Simulation summary

We ran r2SCAN meta-GGA on an O atom (neighbours Zn at 1.92 Å (which has 4 O), Zn at 1.93 Å (3 O), Zn at 2.00 Å (4 O), Zn at 2.03 Å (3 O); 2.46 Å from the defect) at an O vacancy holding one H (charge +1; as H on metal; the missing O was bonded to 4 Zn; nearest metals Zn at 1.7 Å, Zn at 2.1 Å, Zn at 2.7 Å, Zn at 2.7 Å and Ga at 3.2 Å) in a-Ga-Zn-O (cation ratio Ga:Zn = 1:5) (remark: not checked against measurements; a learned potential made the glass; without the cell's charged background, about 0.2 eV higher per unit of positive charge; with the core hole its sign may differ) and found that its initial-state O 1s core-level binding energy shift relative to the O average in the defect-free film is 0.54 eV and its initial-state ΔBE(O 1s) vs. the same atom without the defect is 0.46 eV.
When an O atom (bonded to 3 In and 2 Ga; 3.25 Å from the defect) at an O vacancy holding one H (charge +1; as H on metal; the missing O was bonded to 2 In, 1 Ga and 1 Zn; nearest metals Ga at 2.0 Å, In at 2.3 Å, Zn at 2.3 Å, In at 2.4 Å and Zn at 3.3 Å) in glassy InGaZnO₄ is calculated with r2SCAN meta-GGA (remark: not checked against measurements; a learned potential made the glass; without the cell's charged background, about 0.2 eV higher per unit of positive charge; with the core hole its sign may differ), the initial-state O 1s core-level binding energy shift relative to the O average in the defect-free film is 0.57 eV and the initial-state ΔBE(O 1s) vs. the same atom without the defect is 0.12 eV.
When an O atom (bonded to 3 In and 1 Zn; 2.75 Å from the defect) at an O vacancy holding two H (charge +2; as one H on metal and a hydroxyl; the missing O was bonded to 3 In and 1 Zn; nearest metals In at 1.9 Å, In at 2.3 Å, Zn at 2.6 Å, In at 2.8 Å and In at 3.4 Å) in a-InGaZnO (In:Ga:Zn = 10:1:1) is calculated with r2SCAN meta-GGA (remark: not checked against measurements; a learned potential made the glass; without the cell's charged background, about 0.2 eV higher per unit of positive charge; with the core hole its sign may differ), the initial-state O 1s core-level binding energy shift relative to the O average in the defect-free film is -0.09 eV and the initial-state ΔBE(O 1s) vs. the same atom without the defect is 0.12 eV.
When an O atom (bonded to 2 In and 1 Ga; 2.71 Å from the defect) at an O vacancy holding one H (charge +1; as H on metal; the missing O was bonded to 2 In, 1 Ga and 1 Zn; nearest metals Ga at 2.0 Å, Zn at 2.2 Å, In at 2.4 Å, In at 2.6 Å and In at 2.8 Å) in a-InGaZnO (In:Ga:Zn = 4:1:1) is calculated with r2SCAN meta-GGA (remark: not checked against measurements; a learned potential made the glass; without the cell's charged background, about 0.2 eV higher per unit of positive charge; with the core hole its sign may differ), the initial-state O 1s core-level binding energy shift relative to the O average in the defect-free film is -0.14 eV and the initial-state ΔBE(O 1s) vs. the same atom without the defect is 0.27 eV.